Computed values

TiN/CdTe (001) metal-semiconductor junction; r2SCAN with HSE06 band edges (remark: this method failed a lab check: a barrier's change between two contacts on one III–V crystal; this method failed a lab check: a barrier's change between two nitrides or other such compounds on Si or Ge); Schottky barrier to the conduction band 0.380 eV; Schottky barrier to the valence band 0.863 eV
La₂BiO₂ (101) on cubic ZnS (110); r2SCAN+rVV10 with HSE06 band edges (remark: this method failed a lab check: a barrier's change between two metals on one substrate); Schottky barrier to the conduction band 0.887 eV; Schottky barrier to the valence band 2.52 eV
LaNi₂ (111) on AlSb (111)A, lattice match 3; r2SCAN+rVV10 with HSE06 band edges (remark: this method failed a lab check: a barrier's change between two metals on one substrate); Schottky barrier to the conduction band 0.715 eV; Schottky barrier to the valence band 0.839 eV
RhGe on In2AsP(110); r2SCAN with HSE06 band edges (remark: this method failed a lab check: a barrier's change between two contacts on one III–V crystal; this method failed a lab check: a barrier's change between two nitrides or other such compounds on Si or Ge); Schottky barrier to the conduction band 0.0236 eV; Schottky barrier to the valence band 0.727 eV